r2SCAN+rVV10 run on single Pd adatom on free-standing pristine graphene (remark: this method missed its lab check) finished: binding energy (at its deepest site, against the free atom, positive if bound) = 1.52 eV, energy relative to the free atom (at the transition state for passing through) = 8.96 eV, energy relative to bulk Pd (at its deepest site) = 2.92 eV, energy relative to bulk Pd (at the transition state for passing through) = 13.40 eV
RPBE on rev-vdW-DF2 geometries run on one W atom on suspended single-layer 1H-NbS2 with two vertically aligned S vacancies, one per face (remark: the same calculation in r2SCAN+rVV10 missed its lab check) finished: binding energy (at its deepest site, against the free atom, positive if bound) = 6.05 eV, energy relative to the free atom (at the transition state for passing through) = -3.90 eV, energy relative to an adatom on the pristine sheet (at its deepest site) = 0.22 eV, energy relative to an adatom on the pristine sheet (at the transition state for passing through) = 2.37 eV
RPBE on rescaled r2SCAN geometries run on cubic Cu (copper) [Fm-3m], H-O interstitial pair, 108 atoms in the defect-free supercell (remark: not checked against measurements) finished: binding energy (of the most stable configuration found, positive if they attract) = 0.038 eV
r2SCAN+rVV10 run on single K atom on freestanding monolayer 1H-WSe2 with one W and three adjacent Se atoms removed from the upper face (remark: this method missed its lab check) finished: binding energy (at its deepest site, against the free atom, positive if bound) = 2.70 eV, energy relative to the free atom (at the transition state for passing through) = -0.16 eV, energy relative to bulk K (at its deepest site) = -1.78 eV, energy relative to bulk K (at the transition state for passing through) = 0.76 eV, energy relative to an adatom on the pristine sheet (at its deepest site) = -1.48 eV, energy relative to an adatom on the pristine sheet (at the transition state for passing through) = 1.06 eV
RPBE on r2SCAN+rVV10 geometries run on one Rh atom on free-standing monolayer GaS with one S vacancy in the upper face (remark: the same calculation in r2SCAN+rVV10 missed its lab check) finished: binding energy (at its deepest site, against the free atom, positive if bound) = 5.41 eV, energy relative to the free atom (at the transition state for passing through) = -1.69 eV, energy relative to an adatom on the pristine sheet (at its deepest site) = -3.64 eV, energy relative to an adatom on the pristine sheet (at the transition state for passing through) = 0.08 eV
r2SCAN+rVV10 run on single Ru atom on defective monolayer h-BN (free-standing, single B vacancy) (remark: this method missed its lab check) finished: binding energy (at its deepest site, against the free atom, positive if bound) = 8.83 eV, energy relative to the free atom (at the transition state for passing through) = -6.80 eV, energy relative to bulk Ru (at its deepest site) = -2.16 eV, energy relative to bulk Ru (at the transition state for passing through) = -0.13 eV, energy relative to an adatom on the pristine sheet (at its deepest site) = -7.94 eV, energy relative to an adatom on the pristine sheet (at the transition state for passing through) = -5.91 eV
RPBE on rescaled r2SCAN geometries run on CuAl2 [I4/mcm], C-O pair (interstitial C and interstitial O), θ phase structure, 96-site supercell, 4.61 Å apart, sharing no host neighbours, C beside 4 Al, O beside 4 Al (remark: not checked against measurements) finished: binding energy (positive if they attract) = -0.057 eV
rev-vdW-DF2 on r2SCAN+rVV10 geometries run on single Ru adatom on suspended graphene with a tetravacancy made by removing one C atom and its three neighbours, each of its 6 edge atoms terminated by one H (remark: the same calculation in r2SCAN+rVV10 missed its lab check; a lower state that displaces an atom of the sheet isn't counted) finished: binding energy (at its deepest site, against the free atom, positive if bound) = 3.54 eV, energy relative to an adatom on the pristine sheet (at its deepest site) = -1.72 eV
r2SCAN+rVV10 run on single Bi atom on freestanding pristine monolayer 1T-PtS2 (remark: this method missed its lab check; may not be converged) finished: binding energy (at its deepest site, against the free atom, positive if bound) = 0.68 eV, energy relative to the free atom (at the transition state for passing through) = 2.28 eV, energy relative to bulk Bi (at its deepest site) = 1.87 eV, energy relative to bulk Bi (at the transition state for passing through) = 4.82 eV
r2SCAN+rVV10 run on one Ta atom on suspended single-layer 1H-MoS2 with two vertically aligned S vacancies, one per face (remark: this method missed its lab check) finished: binding energy (at its deepest site, against the free atom, positive if bound) = 6.48 eV, energy relative to the free atom (at the transition state for passing through) = -2.89 eV, energy relative to bulk Ta (at its deepest site) = 1.83 eV, energy relative to bulk Ta (at the transition state for passing through) = 5.41 eV, energy relative to an adatom on the pristine sheet (at its deepest site) = -3.36 eV, energy relative to an adatom on the pristine sheet (at the transition state for passing through) = 0.23 eV
r2SCAN+rVV10 run on one Sn atom on free-standing pristine monolayer GaS (remark: this method missed its lab check) finished: binding energy (at its deepest site, against the free atom, positive if bound) = 0.82 eV, energy relative to the free atom (at the transition state for passing through) = 1.15 eV, energy relative to bulk Sn (at its deepest site) = 2.57 eV, energy relative to bulk Sn (at the transition state for passing through) = 4.54 eV
r2SCAN+rVV10 run on 1T-SnS2 monolayer, free-standing, with one top-side S point vacancy and one Zn atom (remark: this method missed its lab check; a lower state that displaces an atom of the sheet isn't counted) finished: binding energy (at its deepest site, against the free atom, positive if bound) = 2.10 eV, energy relative to bulk Zn (at its deepest site) = -0.41 eV, energy relative to an adatom on the pristine sheet (at its deepest site) = -0.92 eV
r2SCAN+rVV10 run on single W atom on freestanding pristine monolayer 1T-TiS2 (remark: this method missed its lab check; a lower state that displaces an atom of the sheet isn't counted) finished: binding energy (at its deepest site, against the free atom, positive if bound) = 5.41 eV, energy relative to bulk W (at its deepest site) = 2.94 eV
r2SCAN+rVV10 run on one Sb atom on free-standing pristine monolayer 1T-ZrS2 (remark: this method missed its lab check; may not be converged) finished: binding energy (at its deepest site, against the free atom, positive if bound) = 0.39 eV, energy relative to the free atom (at the transition state for passing through) = 2.51 eV, energy relative to bulk Sb (at its deepest site) = 2.40 eV, energy relative to bulk Sb (at the transition state for passing through) = 5.30 eV
rev-vdW-DF2 on r2SCAN+rVV10 geometries run on one Bi atom on free-standing graphene with a 21.8° tilt boundary of pentagons and heptagons (remark: the same calculation in r2SCAN+rVV10 missed its lab check) finished: binding energy (at its deepest site, against the free atom, positive if bound) = 0.20 eV, energy relative to the free atom (at the transition state for passing through) = 9.39 eV, energy relative to an adatom on the pristine sheet (at its deepest site) = -0.02 eV, energy relative to an adatom on the pristine sheet (at the transition state for passing through) = 9.58 eV
rev-vdW-DF2 on r2SCAN+rVV10 geometries run on one Ni atom on free-standing monolayer 1H-MoS2 with one S vacancy in the upper face, at 4% biaxial tension (remark: the same calculation in r2SCAN+rVV10 missed its lab check) finished: binding energy (at its deepest site, against the free atom, positive if bound) = 4.63 eV, energy relative to the free atom (at the transition state for passing through) = -2.09 eV, energy relative to an adatom on the pristine sheet (at its deepest site) = -1.05 eV, energy relative to an adatom on the pristine sheet (at the transition state for passing through) = 1.49 eV